Within r²SCAN+rVV10, MoO2Cl2 adsorbed on a full inhibitor layer of aniline (bound by aniline + NH2* → C6H6N* + NH3; 3.8 per nm²), less one molecule per cell, on aminated (001) facet of monoclinic HfO₂ with bridge sites occupied by NH₂ at 3.8 groups/nm² and OH at 3.8 groups/nm² (1.06 nm² cell) (remark: the slab has a lower form) is found to have a shortest oxygen–hafnium distance, from the molecule to the surface of 2.49 Å, a shortest chlorine–hafnium distance, from the molecule to the surface of 2.80 Å, a shortest molybdenum–oxygen distance, from the molecule to the surface of 2.03 Å, a height of the precursor Mo atom above the topmost heavy atom of the undisturbed layer of -2.6 Å and an adsorbate net charge from Bader analysis of -0.21 e.